DFT results

With DFT-PBE, we obtain for NiS (space group P-3m1) a lattice constant a of 3.450 Å and a lattice parameter c of 5.191 Å. Calculations on the neutral point defect Vac_Ga in ScGaAl2O6 (space group R3) (40-atom cell, from the pure elements) with SevenNet-0 (machine-learned potential) yield an energy of formation of 8.04 eV. With DFT (r2SCAN), we obtain for La4HfTi3O14 (space group R-3m) a ΔHf of -3.72 eV atom⁻¹. Calculations on the neutral point defect O_i in In3GaAl2N6 (space group Cm) (36-atom cell) with DFT-PBE yield a maximum host-atom displacement Δr_max of 0.691 Å. Calculations on the point defect N_O in pyrite-type HAlO2 (1 in 16) with DFT (r2SCAN) yield a substitutional energy of 5.33 eV. With DFT-PBE, we obtain for Ge7C (space group P-3m1) a mean density of states in a window of roughly ±0.4 eV centred on EF of 0.112 states/eV per atom. With rev-vdW-DF2, we obtain for the neutral point defect Nb_Mo (site 1 of 2) in NbWMo2S8 (space group Pmm2) (24-atom cell) (remark: doubtful) a mean density of states in a window of roughly ±0.4 eV centred on EF of 0.368 states/eV per atom. With DFT-PBE, we obtain for the point defect Al_Zn in ZnSe (1 in 16) a lattice constant a of 5.773 Å, an average bond length at the dopant site (4 nearest neighbors) of 2.456 Å and a ΔV/V (per-atom volumes) of 1.776 %.